Calculated properties

LDA gives In2GaPAs2 in Imm2 a minimum optical phonon frequency ω_min at the Γ point (imaginary modes negative) of 54.24 cm^-1.